We ran DFT-PBE on the (001) surface plane of rock salt scandium mononitride in No. 225 (17.9 Å thin film) (remark: doubtful: it includes the strain energy of another functional's geometry) and found that its surface energy is 1.14 J/m2.
We ran DFT-PBEsol on the (001) surface of gamma-SnF2 in P41212 (6.1 Å film) and found that its surface energy is 0.38 J/m2.
When the (010) surface plane of W₂MoGe₂Si₄ in No. 44 (9.8 Å thin film) is calculated with DFT-PBE, the surface energy is 2.17 J/m2.
We ran DFT (LDA) on the (112̄0) surface plane of titanium monophosphide in No. 194 (5.2 Å thin film) (remark: doubtful: it includes the strain energy of another functional's geometry) and found that its surface energy is 2.12 J/m2.
Measurements on Ag (Fm-3m) find a mean surface energy of 1.14 J/m². We ran revPBE+D3(BJ) on the (110) surface plane of face-centered cubic elemental silver (4.2 Å thin film) (remark: doubtful: it includes the strain energy of another functional's geometry) and found that its surface energy is 1.88 J/m2.
When the (001) surface plane of bcc strontium (21.0 Å thin film) is calculated with DFT (LDA) (remark: doubtful: it includes the strain energy of another functional's geometry), the surface energy is 0.43 J/m2.
When the (110) surface plane of PbSnTe₂ in No. 123 (6.4 Å thin film) is calculated with CHGNet 0.3.0 (machine-learned potential), the surface energy is 0.05 J/m2.
We ran RPBE on the (001) surface plane of Cu₂NiSn in No. 63 (8.7 Å thin film) (remark: doubtful: it includes the strain energy of another functional's geometry) and found that its surface energy is 0.78 J/m2.
We ran DFT-PBE on the (11-20) surface of SrMg2Bi2 in P-3m1 (7.3 Å film) and found that its surface energy is 0.52 J/m2.
As measured, Co (Fm-3m) has a mean surface energy of 2.282 J/m² (high temperature, near melting point). We ran revPBE on the (001) surface plane of fcc cobalt (8.7 Å thin film) (remark: doubtful: it includes the strain energy of another functional's geometry) and found that its surface energy is 2.61 J/m2.
We ran DFT-PBE on the (001) surface plane of NiAl₄ in No. 87 (7.7 Å thin film) and found that its surface energy is 0.85 J/m2.
When SiO2 (phase not stated) is measured, the mean surface energy is 0.307 J/m² (silica). When the (110) surface of stishovite (SiO2) in P42/mnm (8.9 Å film) is calculated with PET-MAD-S 1.6 (machine-learned potential), the surface energy is 1.48 J/m2.